DFT results

Na₂HgO₂(001) on a triclinic HfZrO₄(101) [baddeleyite (-101)] substrate, lattice match 3; r2SCAN+rVV10 with HSE06 band edges; valence offset (film less substrate) -0.244 eV; conduction offset (film less substrate) -2.82 eV
Pnnm CaCl2(010) on P3221 SiO2(10-10), fit 4; r2SCAN+rVV10; shortest distance across 2.05 Å